DFT results

According to HSE06 on r2SCAN geometries, an O atom (bonded to 1 In, 2 Ga and 1 Zn; 2.90 Å from the defect) at interstitial H (charge +1; as a hydroxyl; nearest metals Ga at 2.4 Å, Zn at 2.6 Å, Ga at 2.6 Å, In at 2.7 Å and In at 2.7 Å) in amorphous InGaZnO4 (cooled at 270 K/ps) (remark: such values missed their lab check; a learned potential made the glass) has a ¹⁷O NMR quadrupolar coupling parameter C_Q of -3.18 MHz.